Simulation summary

HMe-amd adsorbed on Sc/Si-terminated ScSi(010) (axes c < a < b), HMe-amd: N,N'-dimethylacetamidine by rev-vdW-DF2 (remark: the program warned about an electronic state) → d(N_ads–Sc_surf), shortest 2.00 Å, d(C_ads–Sc_surf), shortest 2.40 Å, maximum C-N bond length within the adsorbate 1.50 Å, C–C bond distance in the adsorbate 1.52 Å